Within HSE06, Mg(CN)₂ [P4̄3m, no. 215] is found to have a computed band gap of 8.05 eV. CaGa₂Se₂Br₂ [P3m1, no. 156] was studied in r2SCAN, averaged at 300 K, where its average effective mass of holes equals 1.86 m₀. SrSnP₂Se₆ [P2₁, no. 4] was studied in r2SCAN+rVV10, where its E_form equals -0.71 eV/atom. Mg2PbXe [R-3m] was studied in HSE06 with spin-orbit coupling, where its E_g (HSE06+SOC) equals 0.00 eV, its E_inv (HSE06, negative for inverted bands) equals 0.01 eV and its topologically nontrivial band gap calculated with HSE06 equals 0.00 eV. Within r2SCAN, In₂Ga₄O₉ [C2/m, no. 12] is found to have an electron DOS mass of 0.25 m₀, an electron effective mass in the lightest direction of 0.25 m₀, a heaviest principal electron mass of 0.26 m₀, a CB to CB+1 separation ΔE at the CBM k-point of 3.51 eV, a hole density-of-states effective mass of 10.94 m₀ and a minimum eigenvalue of the hole effective-mass tensor of 1.70 m₀. Within HSE06, PaBO4 [I41/amd] is found to have a computed band gap of 4.27 eV. La2Rh3Si5 [Ibam] was studied in PBEsol, Reuss's bound at 300 K, where its Reuss-averaged bulk modulus at 300 K (PBEsol) equals 142.2 GPa. Within HSE06, ScTaO3F2 [Pc] is found to have a computed direct gap E_g^dir of 5.11 eV and a computed electronic band gap E_g with SOC included of 4.43 eV. LaNi₄In [Cmmm, no. 65] was studied in r2SCAN, where its mass density equals 8.55 g/cm³, its energy above the convex hull of competing phases equals 25 meV per atom, its atomisation energy per atom equals 4.42 eV/atom and its DOS at E_F equals 0.50 per eV per atom. Zr₂CTe₂ [P3̄m1, no. 164] was studied in r2SCAN+rVV10, for the best-conducting or the mean polarisation, where its lowest plasmon energy (best-conducting or mean polarization) equals 18.29 eV. KY(CO₃)F₂ [R3m, no. 160] was studied in HSE06, where its computed direct gap E_g^dir equals 7.54 eV. Within r2SCAN, YSc3Cu2 [P4/mmm] is found to have a magnetic moment per atom of 0.09 μB per atom. LiBa₂NF₂ [Immm, no. 71] was studied in r2SCAN, where its mass density equals 4.40 g/cm³, its energy above the convex hull of competing phases equals 114 meV per atom and its atomisation energy per atom equals 4.29 eV/atom. Within r2SCAN+rVV10 with independent particles and HSE06's gap, Sr3InRhO6 [R-3c] is found to have an ε_∞ (IPA) of 4.32, an Abbe's number of 26.4, a variation of the optical absorption onset with polarisation of 0.03 eV and an optical absorption coefficient α at 589 nm of 0.00 per μm. Within r2SCAN, Sc₂MgRu [Fm3̄m, no. 225] is found to have an E_form of -0.30 eV/atom. thallium(I) orthoborate (Tl₃BO₃) [P6₃/m, no. 176] was studied in r2SCAN, where its ion-clamped dielectric constant equals 5.78.